First-principles data

Formula & Symmetry & Theory & Result \\
\hline
Lu$_2$W$_3$O$_{12}$ (lutetium tungstate) & C2/c, no. 15 & PBEsol & median optical transition energy E$_{med}$ 7.613 eV \\
GaAlBaB$_2$O$_7$ & R3, no. 146 & r2SCAN & median optical transition energy E$_{med}$ 12.01 eV; ΔE$_{mix}$ vs. R32 BaGa$_2$B$_2$O$_7$ and R32 BaAl$_2$B$_2$O$_7$ -2.317 meV per atom \\
ZnSe & P42/mnm & r2SCAN & median optical transition energy E$_{med}$ 5.857 eV \\
MoYN$_3$ & C2/c, no. 15 & r2SCAN & median optical transition energy E$_{med}$ 5.250 eV \\
ordered Sn$_{0.25}$Si$_{0.75}$ & P1, no. 1 & BEEF-vdW & median optical transition energy E$_{med}$ 2.542 eV \\
ZnTe (zinc telluride) & C222, no. 21 & LDA & median optical transition energy E$_{med}$ 3.393 eV \\
La2VAsO8 & I-4m2 & PBEsol & median optical transition energy E$_{med}$ 8.226 eV \\
SrTe$_3$ & P$\bar{4}$2$_1$m, no. 113 & HSE06+BSE & median optical transition energy E$_{med}$ 3.212 eV \\